At the r2SCAN+rVV10 level, an isolated C atom on free-standing pristine single-layer 1H-WS2 (at its deepest site) (remark: a lower state that displaces an atom of the sheet isn't counted) shows a theoretical Γ-point energy gap E_g in a supercell with 81 sheet atoms of 2.03 eV.